First-principles data

Within DD-PBE0, the N_O defect in a-In-Ga-Zn-O with a cation ratio of In:Ga:Zn = 1:2:1 (local environment of the original O: Ga–O 1.84 and 1.93 Å, In–O 2.10 Å, Zn–O 2.30 Å) (remark: a learned potential made the glass; not checked against measurements, and a related check on crystals missed; one site in one model) is found to have a reaction energy of filling the O vacancy (negative if favourable) (from ½N2, charge 0 when empty and -1 when filled, Fermi level at the conduction band minimum) of -0.64 eV and a reaction energy of filling the O vacancy (negative if favourable) (from ½N2, charge +2 when empty and -1 when filled, Fermi level at the conduction band minimum) of -2.27 eV. Within r2SCAN+rVV10, a loss peak (mostly the Ge-H stretch of GeH bonded to three Ge) in the infrared difference spectrum (after less before, reacting groups only, field normal to the surface, 20 cm-1 line width) of the step O-H* + HfCl4 → O-HfCl3* + HCl on 2×1-reconstructed (100) face of germanium with each row consisting of identically oriented OH–Ge–Ge–H dimers (lateral cell size 1.3 nm²) (remark: the product may have lower forms) is found to have a harmonic wavenumber of 2072 cm-1. Within ωB97M-V//ωB97X-D3(BJ), an intermediate of the gas-phase ligand exchange Ga(CH3)3 + TiCl4 → Ga(CH3)2Cl + Ti(CH3)Cl3 (singlet, with both the old and the new bonds) (remark: not checked against measurements) is found to have an enthalpy at 298 K relative to the separated reactants of 7.3 kJ/mol. gaseous TaF3 was studied in ωB97M(2)//PBE0-D3(BJ), where its energy of the triplet relative to the singlet equals 55.6 kJ/mol. The etch step CF4(g) → CF3 (on 1 Hf and 1 O) + F (on 2 Hf) (CF4 breaking its C-F bond) on adsorbate-free m-HfO2(001) (lateral cell area of 1.06 nm²) was studied in RPBE//r2SCAN+rVV10 (remark: not checked against measurements; the surface is metastable, as it has a lower form), where its activation barrier (from the adsorbed state) equals 1.76 eV, its transition-state energy (relative to the separated reactants) equals 2.06 eV, its reverse barrier equals 3.66 eV and its overall barrier (largest rise from any state to a later one) equals 2.06 eV. gaseous YHEt2 (name: diethylhydridoyttrium) was studied in ωB97M-V//ωB97X-D3(BJ), where its C 2p share of the orbital emptied by vertical ionization equals 69 %, its Y 4d share of the orbital emptied by vertical ionization equals 13 %, its H 1s share of the orbital emptied by vertical ionization equals 7 %, its C 2s share of the orbital emptied by vertical ionization equals 4 %, its share of the orbital emptied by vertical ionization that lies outside the free atoms' occupied shells equals 4 % and its root-mean-square radius of the orbital emptied by vertical ionization equals 2.1 Å. Within PBEsol + Landauer transport, interstitial O at the asymmetric 40.5° grain boundary (5 -14 3)/(-5 -13 6) (Σ23) in bcc Mo (site ranked 1 of 86 from the most stable by a learned potential, 0.66 solute atoms per nm²) (remark: the same calculation in r2SCAN missed its lab check on pure metals' clean boundaries) is found to have a specific resistance added to the clean boundary's of 0.018 fΩ m², a specific resistance of 0.909 fΩ m², a mean electron reflection probability (incident from the (5 -14 3) grain) of 53.6 %, a mean electron reflection probability (incident from the (-5 -13 6) grain) of 53.0 % and a Landauer conductance per area of 0.5864 ×10¹⁵ S/m². the aqueous reaction H3PO4 + Y(OH)2(OSi(OH)3)(H2O) → Y(OH)2(OP(O)(OH)2)(H2O) + Si(OH)4 (non-ionized species at 1 mol·L⁻¹ in pure water, solvent not modeled explicitly) was studied in LC-ωPBE-D3(BJ)/SMD//B3LYP-D4 (remark: checked against only a few measurements), where its Gibbs energy of reaction at 25 °C equals -57.2 kJ/mol.